Calculated properties

rev-vdW-DF2 predicts that the reaction ScCpCl* → Sc(Cp)* + Cl* on Al/Sc-terminated Al3Sc(111) (remark: the saddle has no imaginary mode on a rigid slab) has a length of the breaking Sc-Cl bond in the transition state of 4.56 angstrom, a q_Bader(ads) at the TS of -0.05 e and a zero-point energy correction to the forward activation energy of -0.02 eV.